Computed values

* ordered Ti3Te0.5S0.5 (#38), Amm2 order with 67% unlike pairs: MS1 (remark: doubtful: it includes the strain energy of another functional's geometry) energy relative to the Amm2 order with 0% unlike pairs 9.035 meV/atom